DFT results

compound & system & theory & remark & result \\
\hline
HfO2(-111) (monoclinic, clean surface) & N atom (in C2H6N; bonded to 2 C, and to Hf of the surface) of the adsorbed product of the step Ta(NMe2)5 → Ta(NMe2)4* + NMe2*, surface coverage 0.76 nm⁻² & r²SCAN+rVV10 & the product may have lower forms & nitrogen–carbon bond length 1.45 angstrom; adsorbate–surface N–Hf bond length 2.08 angstrom; height h above the top non-H atom of the adsorbate-free slab 1.3 angstrom \\
clean GaAs(110) & N atom (in C2H6N; bonded to 2 C, and to Ga of the surface) of the adsorbed product of the step Ti(NMe2)4 → Ti(NMe2)3* + NMe2*, surface coverage 0.74 nm⁻² & r²SCAN+rVV10 & the product may have lower forms & nitrogen–carbon bond length 1.44 angstrom; adsorbate–surface N–Ga bond length 1.86 angstrom; height h above the top non-H atom of the adsorbate-free slab 1.6 angstrom \\
p(2×2) asymmetric-dimer reconstruction of clean Ge(100) & N atom (in C4H13N2Si; bonded to 2 C and Si) of the adsorbed product of the step SiH(NMe2)3 → SiH(NMe2)2* + NMe2*, surface coverage 0.78 nm⁻² & r²SCAN+rVV10 & the product may have lower forms & nitrogen–carbon bond length 1.45 angstrom; nitrogen–silicon bond length 1.70 angstrom; height h above the top non-H atom of the adsorbate-free slab 2.9 angstrom \\
a-InGaZnO4 with OH coverage of 6.9 nm⁻² & N atom (in C12H29N3Ta; bonded to C and Ta) of the adsorbed product of the step O-H* + Ta(NtBu)(NEt2)3 → O-Ta(NtBu)(NEt2)2* + HNEt2, surface coverage 0.86 nm⁻² & r²SCAN+rVV10 & one small patch, and a learned potential made the glass; the surface is metastable, as it has a lower form; the product may have lower forms & nitrogen–carbon bond length 1.44 angstrom; nitrogen–tantalum bond length 1.77 angstrom; height h above the top non-H atom of the adsorbate-free slab 2.2 angstrom \\